Computed values

* pyrochlore lutetium titanate: DFT (r2SCAN) photon energy at which the absorption coefficient reaches 10 μm⁻¹ 3.469 eV, spectral reflectance at 589 nm 17.89 %, refractive index at 589 nm 2.466, k (589 nm) 0.000, refractive index at 193 nm 2.746
* cotunnite-type zirconia in Pnma: r2SCAN+rVV10 photon energy at which the absorption coefficient reaches 10 μm⁻¹ 5.046 eV, spectral reflectance at 589 nm 17.67 %, refractive index at 589 nm 2.450, k (589 nm) 0.000, refractive index at 193 nm 3.278, k (193 nm) 1.093; vs experiment: ZrO2 (phase not stated): refractive index = 2.13